Simulation summary

1. zirconium nitride iodide, nanosheet: PW91 VBM depth below vacuum 5.09 eV
2. germanium telluride, nanosheet, in-plane ε_xx = ε_yy = +2%: HSE06@PBE VBM depth below vacuum 4.68 eV
3. titanium disulfide, nanosheet: HSEsol VBM depth below vacuum 6.03 eV
4. Bi4S3Se3, sheet: GGA-PBE VBM depth below vacuum 6.14 eV
5. TiSnS4, nanosheet, uniaxial strain ε_xx = +3%, x ∥ shortest lattice vector: GGA-PBE VBM depth below vacuum 6.48 eV
6. molybdenum diselenide, nanosheet, uniaxial strain ε_yy = +2.4%, y in-plane and ⊥ shortest lattice vector: GGA-PBEsol VBM depth below vacuum 5.41 eV
7. CdSeMoO6, nanosheet, in-plane ε_xx = ε_yy = +1%: GGA-PBEsol VBM depth below vacuum 8.45 eV
8. HfPtS2Se2, nanosheet, in-plane ε_xx = ε_yy = +1.6%: SCAN (remark: doubtful) VBM depth below vacuum 6.11 eV